First-principles data

rev-vdW-DF2 predicts that C in place of one Zr atom 1.1 Å below the Si-terminated ZrSi2(021) surface (axes c < a < b, C relaxes off the site) (remark: this method missed its lab check on pure metals; metastable, as a structure with a displaced host atom lies lower) has a substitution energy (C taken from gaseous CH4 minus 2 H2, Zr returned to solid Zr) of 5.66 eV and a segregation energy (from the like site 4.6 Å deep, negative if this site is favored) of -0.73 eV. a collision-limit estimate on ωB97M-V//PBE0-D3(BJ) gives the gas-phase reaction Ta(NEt)(OtBu)3 → Ta(NEt)(OtBu)2 + OtBu (remark: not checked against measurements) a log10 of an upper bound on the high-pressure rate constant in s⁻¹ (200 °C) of -32.5, a log10 of an upper bound on the high-pressure rate constant in s⁻¹ (300 °C) of -23.1 and a log10 of an upper bound on the high-pressure rate constant in s⁻¹ (400 °C) of -16.5. r2SCAN+rVV10 gives a free-standing α-Al2O3(0001) slab (corundum, R-3c) with 8 cation layers (indexing cell 4.8 Å × 4.8 Å × 13.0 Å, NH3 uptake of 1 per 20 Å² per side) (remark: not checked against measurements) a spacing between cation layers 1 and 2 (counted from the surface, mean of both faces) of 1.812 Å, a spacing between cation layers 2 and 3 (counted from the surface, mean of both faces) of 2.232 Å, a spacing between cation layers 3 and 4 (counted from the surface, mean of both faces) of 2.166 Å and a spacing between cation layers 4 and 5 (counted from the surface, mean of both faces) of 2.154 Å. LAK gives Os4Al13 (C2/m) (r2SCAN structure, axes b < c < a) a product ρλ of resistivity and mean free path (constant mean free path, from the conductivity's mean over directions) of 25.0 ×10⁻¹⁶ Ω m². scalar-relativistic r2SCAN predicts that an isolated pair of neutral Cl and Mo atoms (lowest electronic state found, classical scattering by the repulsive part of the potential, Mo striking Cl at rest, by laboratory energy) (remark: not checked against measurements) has a nuclear stopping cross section (at 371 eV) of 575 eV Å², a nuclear stopping cross section (at 1112 eV) of 1050 eV Å², a nuclear stopping cross section (at 3707 eV) of 1780 eV Å² and a nuclear stopping cross section (at 11120 eV) of 2570 eV Å². r²SCAN gives the face-centred cubic Ir(001) / N / face-centred cubic Ir(001) stack with N at 6.8 × 10¹⁴ cm⁻² (written bottom/top, parallel close-packed rows) (remark: an idealized interface) a mean Bader charge of the interlayer's N atoms of -0.92 e and a shortest N-Ir distance of 1.93 Å. ωB97M-V//PBE0-D3(BJ) gives the gas-phase reaction SeH(NiPr2) → Se + HNiPr2 (remark: not checked against measurements; the products need a change of spin) an activation enthalpy at 298 K (one step) of 137.2 kJ/mol, a Gibbs energy of activation at 298 K and 1 bar (one step) of 139 kJ/mol, a Gibbs energy of activation at 500 K and 1 bar (one step) of 140 kJ/mol and a Gibbs energy of activation at 700 K and 1 bar (one step) of 141 kJ/mol. HSE06 gives a defect pair of a Zn substitutional and a vacancy in diamond cubic silicon (ground-state structure at each charge state q) a transition level above valence band (0/-1) of 0.73 eV, a pressure coefficient of the transition level's height above the valence band (0/-1) of 0 meV/GPa and a pressure coefficient of the transition level's depth below the conduction band (0/-1) of -17 meV/GPa.